## BaSI (space group Immm)
PBEsol results
lowest q = 0 optical phonon frequency ν_opt (minus sign if imaginary): 41.46 cm-1
average ε_∞: 4.099
κ_l,avg (300 K): 1.812 W/m-K
directionally averaged lattice thermal conductivity at 300 K without isotope scattering: 1.812 W/m-K
mean long-wavelength refractive index: 2.025